DFT results

GaSb [F-43m], recoiling Sb atom, bonded to 4 Ga, 144-atom cell at 0 K, kicked about 3° off [100], 52° from pointing at a bonded neighbour, on a line that passes 2.0 Å from the Ga atom 4.7 Å ahead / r²SCAN molecular dynamics / peak displacement of the struck atom (6.91 eV recoil) 1.87 angstrom / peak displacement of the struck atom (8.29 eV recoil) 2.37 angstrom / peak displacement of the struck atom (9.95 eV recoil) 3.14 angstrom / peak displacement of the struck atom (11.9 eV recoil) 3.66 angstrom / peak displacement of the struck atom (13.1 eV recoil) 4.25 angstrom / peak displacement of the struck atom (14.3 eV recoil) 4.97 angstrom
cubic AlAs (aluminium arsenide) [F4̄3m], recoiling Al atom, primary knock-on atom with 4 bonds to As, initial velocity along [-1 1 0.2], 43° from head-on with a bonded neighbor, aimed 0.6 Å wide of the Al atom 4.0 Å ahead, 144-atom system at 0 K / r²SCAN molecular dynamics / peak displacement of the struck atom (6.91 eV recoil) 2.65 angstrom / peak displacement of the struck atom (8.29 eV recoil) 3.01 angstrom / peak displacement of the struck atom (9.95 eV recoil) 3.65 angstrom / peak displacement of the struck atom (10.9 eV recoil) 5.12 angstrom / peak displacement of the struck atom (11.9 eV recoil) 5.27 angstrom
WSe2, recoiling Se atom, 2H polytype, bonded to 3 W, 150-atom cell at 0 K, at r2SCAN+rVV10's lattice, kicked about 3° off the line of one of its bonds, towards that neighbour, 3° from pointing at a bonded neighbour, 46° from the c axis, on a line that passes 0.1 Å from the W atom 2.5 Å ahead / r²SCAN molecular dynamics / peak displacement of the struck atom (6.91 eV recoil) 0.70 angstrom / peak displacement of the struck atom (11.9 eV recoil) 1.12 angstrom / peak displacement of the struck atom (17.2 eV recoil) 1.44 angstrom / peak displacement of the struck atom (20.6 eV recoil) 1.64 angstrom / peak displacement of the struck atom (24.8 eV recoil) 1.88 angstrom / peak displacement of the struck atom (29.7 eV recoil) 2.18 angstrom
BN (boron nitride), recoiling B atom, h-BN structure, bonded to 3 N, 192-atom cell, 0 K, r2SCAN+rVV10 lattice parameters, PKA direction [0.37 -1 0.63 0.62] in four-index notation, 58° off-bond, 0.6 Å impact parameter on the N atom 4.1 Å ahead / r²SCAN molecular dynamics / peak displacement of the struck atom (11.9 eV recoil) 1.43 angstrom / peak displacement of the struck atom (14.3 eV recoil) 1.69 angstrom / peak displacement of the struck atom (17.2 eV recoil) 2.07 angstrom / peak displacement of the struck atom (18.8 eV recoil) 2.32 angstrom / peak displacement of the struck atom (20.6 eV recoil) 2.67 angstrom / peak displacement of the struck atom (22.6 eV recoil) 2.96 angstrom